Q: What does r2SCAN+rVV10 give for a single palladium adatom on the hydrogen-terminated (111) surface of silicon (one hydrogen atom per top-layer atom)?
A: The shortest distance to an H atom at the transition state of the lowest-barrier hop is 2.18 Å, the hTS of the easiest hop (zero at the clean surface's outermost atom) is -0.50 Å and the Hirshfeld spin moment (absolute value) of the diffusing adatom at the top of the lowest hopping barrier is 0.00 μB.